1. amorphous SiO2 with 4.1 OH/nm², band of the C-C stretch of CH2 bonded to C and Si (mixed with the C-C stretch of CH3 bonded to C; rock of CH3 bonded to C; one mode per cell) at the reacting site after the step O-H* + Si(nPr)(OMe)3 → O-Si(nPr)(OMe)2* + MeOH, cell area 1.5 nm²: PBEsol (remark: not checked against measurements; one small patch, and a learned potential made the glass; another conformer than in r2SCAN+rVV10; the product may have lower forms) infrared intensity I⊥ (per cell, field perpendicular to the surface plane) 2.3 km/mol